Calculations on the reaction O-HfCl3* + H2Se → O-HfCl2(SeH)* + HCl (co-reactant's ligand exchange; following O-H* + HfCl4 → O-HfCl3* + HCl; the grafted Hf is bonded to one O and one OH of the surface) on α-cristobalite SiO2(101) with 4.9 single silanols per nm² (1.63 nm² cell) with r2SCAN+rVV10 yield a H-Cl distance at the transition state (a bond that the reaction forms) of 1.41 Å, a Hf-Se distance at the transition state (a bond that the reaction forms) of 2.69 Å, a Se-H distance at the transition state (a bond that the reaction breaks) of 1.98 Å, a Hf-Cl distance at the transition state (a bond that the reaction breaks) of 3.31 Å and a lower bound on the transition state's imaginary frequency of 72 cm-1.

With r2SCAN, we obtain for an extra Cu atom in amorphous SiO2 with one OH group to six Si (charge +2, mean over cells' lowest sites) (remark: this method missed its lab check; the glass is a bond-switching model) a distance from Cu to its nearest atom of 1.92 Å.